{"compound": "tetragonal TiB₄O₈", "space_group": "#121", "method": "DFT-HSE06", "magnetic moment [μB/atom]": 0.00}
{"compound": "tetragonal BeLiN", "space_group": "#82", "method": "DFT-r2SCAN", "magnetic moment [μB/atom]": 0.00}